adsorbed CF2 on W(110) by rev-vdW-DF2 (remark: some starts fell apart, so it may be short-lived) → shortest F-W distance (adsorbate F, surface W) 2.43 angstrom, shortest C-W distance (adsorbate C, surface W) 2.05 angstrom, longest fluorine-carbon bond length in the adsorbate 1.43 angstrom